VSb2Se4 in No. 12 / r2SCAN+rVV10 / mean Bader basin volume (V) 12.2 Å³ / mean Bader basin volume (Sb) 24.5 Å³ / mean Bader basin volume (Se) 30.4 Å³
CoC6O2N6H8 in No. 12 / r2SCAN+rVV10 / mean Bader basin volume (Co) 8.7 Å³ / mean Bader basin volume (C) 8.3 Å³ / mean Bader basin volume (O) 13.8 Å³ / mean Bader basin volume (N) 18.2 Å³ / mean Bader basin volume (H) 5.3 Å³
Hg2TeO5 in No. 33 / r2SCAN meta-GGA / mean Bader basin volume (Hg) 19.2 Å³ / mean Bader basin volume (Te) 8.7 Å³ / mean Bader basin volume (O) 12.4 Å³
CrMnFe in I4mm / r2SCAN meta-GGA / mean Bader basin volume (Cr) 11.9 Å³ / mean Bader basin volume (Mn) 12.6 Å³ / mean Bader basin volume (Fe) 13.4 Å³
LaPI in No. 12 / r2SCAN+rVV10 / mean Bader basin volume (La) 23.2 Å³ / mean Bader basin volume (P) 29.3 Å³ / mean Bader basin volume (I) 52.6 Å³
Fe9NbSc2 in No. 166 / r2SCAN meta-GGA / mean Bader basin volume (Sc) 10.8 Å³ / mean Bader basin volume (Nb) 16.6 Å³ / mean Bader basin volume (Fe) 14.2 Å³
RhFeMnSi in No. 216 / r2SCAN meta-GGA / mean Bader basin volume (Mn) 9.6 Å³ / mean Bader basin volume (Fe) 11.2 Å³ / mean Bader basin volume (Rh) 16.1 Å³ / mean Bader basin volume (Si) 11.8 Å³
CdPb2Cs3Br9 in No. 164 / r2SCAN+rVV10 / mean Bader basin volume (Cs) 43.3 Å³ / mean Bader basin volume (Pb) 23.6 Å³ / mean Bader basin volume (Cd) 16.5 Å³ / mean Bader basin volume (Br) 41.4 Å³
PtMnSc2C in No. 123 / r2SCAN meta-GGA / mean Bader basin volume (Sc) 10.1 Å³ / mean Bader basin volume (Mn) 13.1 Å³ / mean Bader basin volume (Pt) 30.4 Å³ / mean Bader basin volume (C) 13.4 Å³
CeAsO3 in No. 14 / r2SCAN+U / mean Bader basin volume (Ce) 17.6 Å³ / mean Bader basin volume (As) 14.4 Å³ / mean Bader basin volume (O) 13.3 Å³
Ca2Cu3Ga4Al in P-4m2 / r2SCAN meta-GGA / mean Bader basin volume (Ca) 13.9 Å³ / mean Bader basin volume (Cu) 18.1 Å³ / mean Bader basin volume (Ga) 21.2 Å³ / mean Bader basin volume (Al) 11.7 Å³
PtLaSb in No. 194 / r2SCAN+rVV10 / mean Bader basin volume (La) 21.9 Å³ / mean Bader basin volume (Pt) 26.8 Å³ / mean Bader basin volume (Sb) 26.8 Å³
AlAuSc2 in No. 123 / r2SCAN meta-GGA / mean Bader basin volume (Sc) 11.8 Å³ / mean Bader basin volume (Au) 30.4 Å³ / mean Bader basin volume (Al) 23.4 Å³
Ga2Sn2Bi in P4/mbm / r2SCAN+rVV10 / mean Bader basin volume (Ga) 20.3 Å³ / mean Bader basin volume (Sn) 25.5 Å³ / mean Bader basin volume (Bi) 31.2 Å³
Cu2PbCs2Br6 in No. 12 / r2SCAN+rVV10 / mean Bader basin volume (Cs) 41.1 Å³ / mean Bader basin volume (Pb) 25.0 Å³ / mean Bader basin volume (Cu) 15.9 Å³ / mean Bader basin volume (Br) 39.4 Å³
ZrCu in Cm / r2SCAN meta-GGA / mean Bader basin volume (Zr) 16.3 Å³ / mean Bader basin volume (Cu) 18.4 Å³